rutile-type TiO₂ with 2 substitutional Al on the Ti sublattice and 1 vacancy on the O sublattice per 8-formula-unit cell, lowest arrangement found, (110) film clamped to the lattice of IrO2, space group Cm, the ideal rutile cell's axes a ≤ b by r²SCAN+rVV10 (remark: not checked against measurements; the film keeps a shear from its dopants' order) -> lattice constant a 4.449 Å, lattice constant b 4.449 Å, lattice constant c 3.161 Å
Sn-alloyed polar Pca2₁ Hf₀.₅Zr₀.₅O₂ with Sn on 6.25% of cation sites, (111) film at +2% biaxial strain, one quasi-random Hf15Zr15Sn2O64 cell by r2SCAN (remark: not checked against measurements) -> lattice constant a 5.340 Å, lattice constant b 5.084 Å, lattice constant c 5.110 Å
ZB GaN containing 12.5% zinc and 12.5% germanium (cation basis), stress-free, one quasi-random Ga36Zn6Ge6N48 cell by PBEsol (remark: not checked against measurements) -> lattice constant a 4.500 Å
perovskite SrZrO₃ with 6 Zr replaced by Hf in a supercell of 8 formula units, one quasi-random cell, stress-free, space group P21/m, pseudocubic axes a ≤ b ≤ c by LDA (remark: not checked against measurements) -> lattice constant a 4.034 Å, lattice constant b 4.045 Å, lattice constant c 4.045 Å, volume per formula unit 66.00 Å³, mean bond angle at the anions that join octahedra 155.2 degrees, largest deviation of a cell angle from 90° 0.5 degrees
wurtzite ZnO with In on 8.33% of the cation sites and compensating vacancies on 4.17% of the cation sites, stress-free, one quasi-random Zn42In4O48 cell by HSE06 (remark: not checked against measurements) -> lattice constant a 3.288 Å, lattice constant c 5.219 Å
zinc blende Al0.75Sc0.25N with Mg on 8.33% of the cation sites and Hf on 8.33% of the cation sites, stress-free, one quasi-random Al28Sc12Hf4Mg4N48 cell by r²SCAN+rVV10 (remark: not checked against measurements) -> lattice constant a 4.564 Å
ZB GaN containing 8.33% beryllium and 8.33% germanium (cation basis), stress-free, one quasi-random Ga40Be4Ge4N48 cell by r2SCAN (remark: not checked against measurements) -> lattice constant a 4.453 Å
zinc blende ZnO with Sc on 8.33% of the cation sites and compensating vacancies on 4.17% of the cation sites, stress-free, one quasi-random Zn42Sc4O48 cell by r2SCAN -> lattice constant a 4.556 Å
BeO, layered hexagonal, buckling suppressed by constraint, Mg dopant on 16.7% of cation sites, stress-free, one quasi-random Be40Mg8O48 cell by r2SCAN (remark: not checked against measurements) -> lattice constant a 2.797 Å, lattice constant c 5.005 Å
ZB AlN containing 25% zinc and 25% tin (cation basis), stress-free, one quasi-random Al24Zn12Sn12N48 cell by LDA (remark: not checked against measurements) -> lattice constant a 4.523 Å
zinc blende AlN with Li on 12.5% of the cation sites and P on 12.5% of the cation sites, stress-free, one quasi-random Al36Li6P6N48 cell by r2SCAN (remark: not checked against measurements) -> lattice constant a 4.345 Å
ZnO in the flat-layer P6_3/mmc-type hexagonal structure (planarity imposed), cation sites 2.08% occupied by Zr and 2.08% vacant for charge neutrality, stress-free, one quasi-random Zn46ZrO48 cell by r2SCAN (remark: not checked against measurements) -> lattice constant a 3.425 Å, lattice constant c 4.480 Å